formula  system  method  remark  shortest tantalum–nitrogen distance [angstrom]  avg. bond-vector change (far from dopants) [angstrom]
free-standing (-111) slab of monoclinic (P21/c) Hf0.5Zr0.5O2 with 6 cation layers  Hf and Zr in alternate planes, bare, doped with 1 Ta for Hf and 1 N for O per 44 Å² cell, dopants in the outermost cation layer  r2SCAN+rVV10  not checked against measurements  1.91  0.00